{"formula": "W on Ga's site with added H near the interface of amorphous SiO2 on β-Ga2O3(-201)", "case": "2.6 Å into the β-Ga2O3 from interface 1", "xc": "HSE06", "remark": "one site in one model; this method missed its lab check", "isotropic W-183 hyperfine coupling of the atom with the most spin (charge state 0) [MHz]": -50.6}
{"formula": "W on Ga's site with added H near the interface of amorphous Al2O3 on β-Ga2O3(-201)", "case": "0.3 Å into the β-Ga2O3 from interface 1", "xc": "HSE06", "remark": "one site in one model; the passivant doesn't stay bonded at the defect; this method missed its lab check", "isotropic W-183 hyperfine coupling of the atom with the most spin (charge state +2) [MHz]": -63.8}